DFT results

According to r2SCAN, Co8 Mo1 Nb3 [P-4m2, #115] (remark: doubtful: it includes the strain energy of another functional's geometry) has a NbCo₂–MoCo₂ mixing energy (Fd-3m endmembers as reference) of -79.58 meV per atom.